{"formula": "HfSn4S9Se", "sg": "Cm, #8", "case": "atomically thin sheet, 1L", "xc": "r2SCAN+D3(BJ)-ATM", "cleaving energy [J/m²]": 0.23}
{"formula": "MgBi2Te4", "sg": "R-3m, #166", "case": "atomically thin sheet, 1L", "xc": "PET-OMat-S+D3(BJ) (machine-learned potential)", "cleaving energy [J/m²]": 0.42}
{"formula": "InGaTe2", "sg": "P-3m1, #164", "case": "atomically thin sheet, 1L", "xc": "rVV10", "cleaving energy [J/m²]": 0.32}
{"formula": "Ge2Te3", "sg": "P-31m", "case": "sheet, 2 layers", "xc": "rVV10", "cleaving energy [J/m²]": 0.45}
{"formula": "BiSb5SeTe8", "sg": "Cm, #8", "case": "atomically thin sheet, 1L", "xc": "r2SCAN+D3(BJ)", "cleaving energy [J/m²]": 0.30}
{"formula": "CaThBr6", "sg": "Pmma, #51", "case": "atomically thin sheet, 1L", "xc": "rVV10", "remark": "doubtful: a label or description may not fit the structure that was computed", "cleaving energy [J/m²]": 0.29}
{"formula": "TlCuS", "sg": "P4/nmm, #129", "case": "atomically thin sheet, 1L", "xc": "rVV10", "cleaving energy [J/m²]": 0.51}
{"formula": "AsSeCl", "sg": "P3m1, #156", "case": "atomically thin sheet, 1L", "xc": "PET-OMAD-S+D3(BJ) (machine-learned potential)", "cleaving energy [J/m²]": 0.45}
{"formula": "W5S7Se3", "sg": "Cm, #8", "case": "atomically thin sheet, 2 layers thick", "xc": "PET-OMat-S+D3(BJ) (machine-learned potential)", "cleaving energy [J/m²]": 0.54}
{"formula": "In2S3", "sg": "Pbam, #55", "case": "atomically thin sheet, 1L", "xc": "rVV10", "cleaving energy [J/m²]": 0.41}
{"formula": "InGa5Se5S", "sg": "Cm, #8", "case": "atomically thin sheet, 2 layers thick", "xc": "HSE06+D3", "cleaving energy [J/m²]": 0.20}
{"formula": "AgCrO3F", "sg": "C2/m, #12", "case": "atomically thin sheet, 2 layers thick", "xc": "rVV10", "cleaving energy [J/m²]": 0.55}
{"formula": "SnS", "sg": "Cmc21", "case": "sheet, 5 layers", "xc": "rVV10", "cleaving energy [J/m²]": 0.54}
{"formula": "MoVS4", "sg": "C2/m, #12", "case": "atomically thin sheet, 2 layers thick", "xc": "r2SCAN+D3(BJ)", "cleaving energy [J/m²]": 0.50}
{"formula": "HfTaS2Se2", "sg": "C2/m, #12", "case": "atomically thin sheet, 2 layers thick", "xc": "r2SCAN+D3(BJ)", "cleaving energy [J/m²]": 0.43}
{"formula": "MgAl2Se4", "sg": "R-3m, #166", "case": "atomically thin sheet, 1L", "xc": "DFT-LDA", "cleaving energy [J/m²]": 0.13}